Simulation summary

Task: estimate the HSE06 result for Fe3Li2F8 (C2/m, monoclinic) (remark: the magnetic order is undecided).
Answer: largest atom-resolved magnetic moment 3.50 μB and magnetization 0.89 T

Task: estimate the r²SCAN result for AlCoFeTi (F-43m, cubic).
Answer: calculated band gap 0.4 eV

Q: What does HSEsol give for ZnGaPS (R3m)?
A: The volume is 20 Å³/atom.

Task: estimate the r²SCAN result for α-WB.
Answer: mass density 15.64 g cm⁻³, energy above the lowest-energy combination of other phases -59 meV/atom, crystal binding energy relative to isolated atoms 7.45 eV per atom and electronic DOS g(EF) 0.28 per eV per atom
As measured, it has a density of 15.734 g/cm³ (X-ray density) and a cohesive energy of 7.73 eV per atom (tetragonal, atomization energy from thermochemical data at 298 K).